[r2SCAN+rVV10] fluorinated (-111)-oriented slab of monoclinic ZrO2 with 18.0 × 10¹⁴ fluorine atoms per cm², ligand transfer F* + Zn(C2H5)2 → C2H5* + ZnF(C2H5), which hands C2H5 to a top Zr atom (originally bonded to 5 F and 3 O), 1.33 nm² cell (remark: the starting site has a lower form; the surface is metastable, as it has a lower form): Bader charge of the reacting Zr atom at the transition state = 2.67 e, Bader charge of the reacting F atom at the transition state = -0.73 e, Bader charge of the reacting Zn atom at the transition state = 1.02 e, Bader charge of the reacting C atom at the transition state = -0.44 e